DFT results

| Compound | Symmetry | Case | Method | Remark | Result |
|---|---|---|---|---|---|
| vacuum-separated HfO2 (111) slab containing 3 cation planes and constructed from the non-centrosymmetric orthorhombic structure (space group Pca2_1) | - | polar axis c, with 4 H2O taken up on each face per 45 Å² cell | r2SCAN+rVV10 | not checked against measurements | mean d(M–O_3c) at the P⁻ surface 2.09 Å; ⟨q_Bader⟩ of O bound to 3 cations at the P− face -1.31 e; mean d(M–O_4c) at the P⁻ surface 2.17 Å; ⟨q_Bader⟩ of O bound to 4 cations at the P− face -1.33 e; average cation–OH bond length for 1-fold coordinated OH on the negative polar surface 2.08 Å; average QTAIM charge of OH with 1 cation neighbor at the surface with negative polarization charge -0.67 e |
| diamond cubic Si | Fd-3m | Ni on Si's site, charge -1, spin 1/2, about Cs symmetry, nucleus: Si with 4 Si at 2.35 to 2.40 Å, 3.64 Å from the atom with the most spin, mean of 4 alike | PBEsol on HSE06 geometries | not the lowest state that a search found; the ground state is unsure | net unpaired spin inside the atomic Voronoi polyhedron 0.020 electrons |
| bare TiN(100) versus amorphous SiO2 with 4.1 OH per nm² | - | initial uptake of bis(cyclopentadienyl)dihydridomolybdenum after the inhibitor aniline (100 Pa; a layer with a one-molecule gap in each cell wherever it stays), precursor at 10 Pa | transition-state theory on r2SCAN+rVV10 (no better than guessing on published processes) | this method missed its lab check on sticking probabilities; first steps on ideal surfaces, not a film's selectivity; one patch of a glass that a learned potential made; the limits are for a further step that takes 1 s or no time; the slab has a lower form; this approach missed its lab check on selectivity; uptake on SiO2 may be too high; uptake on TiN(100) is rough | lower limit of lg(r_TiN(100)/r_SiO2) at 150 °C -42.7; lower limit of lg(r_TiN(100)/r_SiO2) at 250 °C -30.8; upper end of the estimated range of log10 of the TiN(100)-to-SiO2 uptake rate ratio at 150 °C -35.2; upper end of the estimated range of log10 of the TiN(100)-to-SiO2 uptake rate ratio at 250 °C -28.6 |
| Zn-for-Mo substitution in a freestanding 2H-phase MoTe2 monolayer | - | - | HSE06 | a charge is only barely stable | most positive thermodynamically stable charge 1 e; minimum stable charge state -2 e |
| La,Gd-codoped polar orthorhombic (Pca2_1) HfO2 with La on 6.25% and Gd on 6.25% of the cation sites and compensating vacancies on 3.12% of the O sites | - | stress-free, one quasi-random Hf28La2Gd2O62 cell | r2SCAN+rVV10 | - | average AIM (Bader) charge of La 2.14 e; average AIM (Bader) charge of Hf 2.72 e; average AIM (Bader) charge of Gd 2.21 e; average AIM (Bader) charge of O -1.37 e |
| antipolar orthorhombic (Pbca) HfO2 with Gd on 6.25% of the cation sites and Ta on 6.25% of the cation sites | - | stress-free, one quasi-random Hf28Gd2Ta2O64 cell | r2SCAN+rVV10 | - | average effective coordination number of Gd 6.8; average bond length of Gd 2.288 Å; average effective coordination number of Hf 6.8; average bond length of Hf 2.134 Å; average effective coordination number of Ta 6.8; average bond length of Ta 2.052 Å |
| BH3 adsorbed on the Rh (211) facet | - | - | rev-vdW-DF2 | - | nearest surface Rh distance from adsorbate B 2.10 Å; nearest surface Rh distance from adsorbate H 1.81 Å; r_max(B–H), adsorbate-internal bonds 1.32 Å |
| gaseous Rh(hfac)(CO) | - | name: carbonyl(hexafluoroacetylacetonato)rhodium | B2GP-PLYP-D3(BJ)//ωB97X-D3(BJ) | - | S–T gap E_triplet − E_singlet (without ZPVE) 0.44 eV |
| zinc-blende Ge0.5Si0.5 | #216 | vacancy on Ge's site, ordered model, charge +2, no free-carrier scattering, 1e20 defects/cm³ | HSE06 (partly with r2SCAN force constants) + T-matrix and Boltzmann transport | the same calculation in r2SCAN missed its lab check on dopants that give free carriers; from a small supercell, whose images affect the defect strongly; the real, disordered material conducts heat much less well; a lower structure may have been missed; this charge state may not be the stable one; rough, as an atom is too loosely held to be harmonic | lattice thermal conductivity κL at 200 K 28.7 W/m-K; lattice thermal conductivity κL at 400 K 19.4 W/m-K; lattice thermal conductivity κL at 600 K 15.7 W/m-K |
| hydroxylated α-cristobalite SiO2(101) with 4.9 single silanols per nm² | - | reaction O-AlMe2* + H2O + H2O → O-AlMe(OH)* + CH4 + H2O (co-reactant's ligand exchange; following O-H* + AlMe3 → O-AlMe2* + CH4; the grafted Al is bonded to one O and one OH of the surface), 1.63 nm² cell | ωB97M-V//r2SCAN+rVV10 | r2SCAN+rVV10 missed its lab check on barriers | transition-state energy relative to the separated reactants -0.60 eV; reverse barrier from the adsorbed products 1.58 eV; energetic span of the reaction path, desorption included (largest rise from any state to a later one) 0.71 eV |
| gas-phase dissociative ionization e⁻ + Al(nPr)Cl → AlCl + nPr⁺ (rearranged) + 2 e⁻ | - | - | CCSD(T)//ωB97X-D3(BJ) | not checked against measurements | 0 K thermochemical threshold energy 8.53 eV |
| gaseous RhMe(CO)3 | - | name: tricarbonyl(methyl)rhodium | binary-encounter-Bethe (BEB) theory on Hartree-Fock orbitals with an ωB97M-V threshold | not checked against measurements; Hartree-Fock's electronic state may differ from DFT's | total EI cross section (70 eV) 15.6 Å²; total EI cross section (100 eV) 15.8 Å²; total EI cross section (200 eV) 13.3 Å²; total EI cross section (500 eV) 8.24 Å²; total EI cross section (1000 eV) 5.11 Å² |
| the gas-phase dissociation GeMe3(NCO)⁻ → GeMe2(NCO) + CH3⁻ | - | - | ωB97M-V//ωB97X-D3(BJ) | not checked against measurements; the ion is at best metastable; a dipole-bound anion wouldn't show in this basis | E_diss at 0 K 2.63 eV |
| amorphous Si40O70 (SiOₓ, x = 1.75) | - | one H2 molecule, at one cell's lowest site, centred 3.14 Å from the nearest atom of the undisturbed glass, closest contact H to O 2.94 Å | r2SCAN on r2SCAN+rVV10 geometries | not checked against measurements; the glass is a bond-switching model | incorporation energy relative to the isolated gas species (negative if bound) -0.05 eV |
| SiH2Cl2 + CH3OH → SiH2ClOCH3 + HCl (gas-phase protonolysis) | - | - | transition-state theory with Eckart tunneling on r2SCAN-D4//ωB97X-D3(BJ) | the same calculation in ωB97M-V missed its lab check on rates; part of the path wasn't followed, so the barrier may be higher | common logarithm of the high-pressure limiting rate coefficient in cm³ molecule⁻¹ s⁻¹ at 100 °C -18.7; common logarithm of the high-pressure limiting rate coefficient in cm³ molecule⁻¹ s⁻¹ at 200 °C -17.8; common logarithm of the high-pressure limiting rate coefficient in cm³ molecule⁻¹ s⁻¹ at 300 °C -17.1; common logarithm of the high-pressure limiting rate coefficient in cm³ molecule⁻¹ s⁻¹ at 400 °C -16.6 |
| O2* dissociation to 2 O* on acac/Ir(111) at 3.1 acac/nm² | - | 1.61 nm² cell, acac: acetylacetonate | harmonic transition-state theory on r2SCAN+rVV10//rev-vdW-DF2 | the same calculation in rev-vdW-DF2 missed its lab check on clean surfaces' barriers; the layer rearranges into a lower form than its reference; the layer has a lower arrangement that the search missed; the barrier may be far too high, as the path may not begin at the reactant's lowest pose; counts from the reactant's rearranged layer; the top may be too high, as its layer is in a higher form than the reactant's; the search may have missed a lower arrangement of the layer | log10 kb (s⁻¹ per site, unit coverages) at 300 °C -11.1 |
| PtCl2(CO)2 + AlI3 → PtClI(CO)2 + AlClI2 (gas-phase ligand exchange) | - | - | r2SCAN-D4//ωB97X-D3(BJ) | not checked against measurements; the saddle lies below the separated products | Δ‡H at 298 K (singlet PES, referenced to separated reactants) -59.2 kJ/mol |
| Ca-substituted wurtzite Zn0.67Mg0.33O (4.17% cation-site substitution) | - | stress-free, one quasi-random Zn30Mg16Ca2O48 cell, single domain | r2SCAN | not checked against measurements | piezoelectric tensor component e33 1.48 C m⁻²; piezoelectric tensor component e31 -0.63 C m⁻²; piezoelectric tensor component e15 -0.45 C m⁻²; e31,f -1.50 C m⁻² |
| perovskite-phase SrSnO3 | - | (110) film at +2% biaxial strain, space group Pnma, pseudocubic axes a ≤ b | PBEsol | not checked against measurements | lattice constant a 4.048 Å; lattice parameter b 4.048 Å; cell parameter along the c axis 4.125 Å; V/Z 67.54 Å3; avg. ∠M–X–M (X = anion linking MX₆ octahedra) 155.7 °; maximum absolute deviation of the lattice angles α, β, γ from 90° 2.2 ° |
| B4 ZnO | - | B on Zn's site, charge +1, no free-carrier scattering, 1e20 defects/cm³ | HSE06 (partly with r2SCAN force constants) + T-matrix and Boltzmann transport | the same calculation in r2SCAN missed its lab check on dopants that give free carriers; the defect's scattering is probably a little low | average rate of phonon scattering by defects at 1.5 THz 2.0 ns⁻¹; average rate of phonon scattering by defects at 2 THz 5.4 ns⁻¹; average rate of phonon scattering by defects at 3 THz 43 ns⁻¹; average rate of phonon scattering by defects at 4 THz 67 ns⁻¹ |
| interstitial F in amorphous In-Ga-Zn oxide (In:Ga:Zn = 1:2:1) | - | at a site where it rests at charge -1 as a fluoride ion, with F bonded to Zn at 2.04 Å, Ga at 2.05 Å, Fermi level at the conduction band minimum, against ½F2 | DD-PBE0 | a learned potential made the glass; not checked against measurements; one site in one model | formation energy in charge state -1 -3.77 eV |
| Cu(111) (clean surface) | - | reaction Ru(chd)(CO)3 → RuC8H7O2* + H* + CO* (in which further bonds part too; Ru(chd)(CO)3 = tricarbonyl(1,3-cyclohexadiene)ruthenium), 0.88 nm² cell | r2SCAN+rVV10 | - | Bader charge on the reacting Cu atom in the transition state 0.20 e; Bader charge on the reacting C atom in the transition state -0.30 e; Bader charge on the reacting H atom in the transition state -0.13 e |
| HfN | Fm-3m | cleavage on the (110) plane, cut between atomic planes 1.60 Å apart, with Hf and N outermost on both sides | r2SCAN | r2SCAN probably overstates the clean faces' magnetism | rigid-body separation energy E_sep at a crack opening of 1.05 Å 3.688 J/m²; rigid-body separation energy E_sep at a crack opening of 1.4 Å 4.589 J/m²; rigid-body separation energy E_sep at a crack opening of 1.9 Å 5.257 J/m²; rigid-body separation energy E_sep at a crack opening of 2.6 Å 5.662 J/m²; rigid-body separation energy E_sep at a crack opening of 3.6 Å 5.906 J/m²; rigid separation energy in the large-separation limit 6.003 J/m² |
| InGaZnO4 | P2/m | Mg on Zn's site next to interstitial F, Ga and Zn ordered in rows, charge -1, atom: F with 1 Mg at 1.91 Å, 1 Ga at 1.95 Å, 1 Zn at 2.01 Å and 6 O at 2.32 to 2.48 Å, part of the defect | PBEsol ΔSCF on r2SCAN geometries | such values missed their lab check, which had only other elements | F 1s core-level binding energy shift relative to substitutional F on the O site in charge state +1 -1.80 eV |
| dissociative ionization of gas-phase WO2S by electron impact to give WO2⁺ + S + 2e⁻ | - | - | CCSD(T)//ωB97X-D3(BJ) | not checked against measurements | 0 K thermochemical threshold energy 13.08 eV |
| wurtzite AlN doped with Hf (6.25% of cation sites), charge-compensated by cation vacancies (2.08% of cation sites) | - | (0001) film at -1% biaxial strain, one quasi-random Al44Hf3N48 cell | LDA | not checked against measurements | static dielectric constant in the c-plane, strain-clamped 8.50; static k value along c at fixed strain 10.24 |
| amorphous In-Zn oxide (In:Zn = 1:1) | - | Zn atom (bonded to 5 O; 3.93 Å from the defect) at an O vacancy (charge +2; the missing O was bonded to 1 In and 3 Zn; nearest metals Zn at 1.9 Å, In at 2.1 Å, Zn at 2.2 Å, Zn at 3.1 Å and Zn at 3.2 Å) | r2SCAN | not checked against measurements; a learned potential made the glass; without the cell's charged background, about 0.2 eV higher per unit of positive charge; with the core hole its sign may differ | initial-state ΔBE(Zn 1s) vs. the Zn mean in the defect-free film -0.30 eV; Zn 1s binding energy shift in the initial-state approximation, relative to the same atom without the defect 0.08 eV |
| rock salt AlN with Sc on 25% of the cation sites | - | stress-free, one quasi-random Al36Sc12N48 cell | HSE06 on r2SCAN+rVV10 geometries | not checked against measurements | valence-band-edge shift from the wurtzite phase, referenced to the anions 1.10 eV; ΔCBM vs. wurtzite, anion alignment -0.68 eV |
| In2O3 (Ia-3) with Zr on 3.12% of the In sites (9.5×10²⁰ cm⁻³) | - | periodic array of neutral dopants, site beside 6 O, at the undoped r2SCAN lattice, site symmetry 2, no spin-orbit coupling | HSE06 on r2SCAN geometries | not checked against measurements; another form is close in energy, and other methods may prefer it | free-electron-to-donor ratio n/ND 1 |
| the reactant complex of the gas-phase abstraction Pt(MeCp)(CH3)3 + H → Pt(cyclo[C(CH2)CHCHCHCH])(CH3)3 + H2 | - | doublet | PBE0-D3(BJ)//ωB97X-D3(BJ) | not checked against measurements | relative enthalpy at 298 K (vs. separated reactants) 0.6 kJ/mol |
| *CH2C(O)CHC + *O → *CHC(O)CHC + *OH on Mo(110) | - | - | optB88-vdW//rev-vdW-DF2 | the same calculation in rev-vdW-DF2 missed its lab check | transition-state energy relative to the separately adsorbed reactants 1.67 eV |
| gas-phase reaction Ba(thd)2 → Ba(thd) + thd | - | thd: 2,2,6,6-tetramethyl-3,5-heptanedionato | a collision-limit estimate on ωB97M(2)//PBE0-D3(BJ) | not checked against measurements | maximum possible log10 k∞ at 200 °C, k∞ in s⁻¹ -31.6; maximum possible log10 k∞ at 300 °C, k∞ in s⁻¹ -22.4; maximum possible log10 k∞ at 400 °C, k∞ in s⁻¹ -15.9 |